Formula & System & Method & Remark & Soft phonon frequency for polarization along a [cm⁻¹] & Soft-mode frequency ω$_{s}$ in the b direction [cm⁻¹] & Soft phonon frequency for polarization along c [cm⁻¹] & Proportion of the ionic dielectric response along a arising from the soft phonon & Relative contribution of the soft mode to the lattice dielectric constant along b & Relative weight of the soft mode in the phonon part of the permittivity (E ∥ c) \\
\hline
perovskite BaTiO$_{3}$ with 1 Al and 1 Nb both substituting for Ti per 8 formula units & lowest arrangement found, stress-free, space group Cm, pseudocubic axes a ≤ b ≤ c & PBEsol & the same calculation in r2SCAN+rVV10 missed its lab check; the cell is polar, so this may be a frozen ferroelectric's response & 141 & 141 & 165 & 0.15 & 0.15 & 0.20 \\